Computed values

- TaNb₃BC₃ (Cm): r²SCAN mean distance from B to its 2 nearest neighbours 1.764 Å, mean distance from C to its 2 nearest neighbours 2.105 Å
- Y₃LuGaB₃ (Cm): r²SCAN mean distance from B to its 2 nearest neighbours 1.958 Å
- Y₃LuGa₃B (Cm): r²SCAN (remark: doubtful: two programs disagree under PBEsol) mean distance from B to its 2 nearest neighbours 2.281 Å, mean distance from Ga to its 2 nearest neighbours 2.477 Å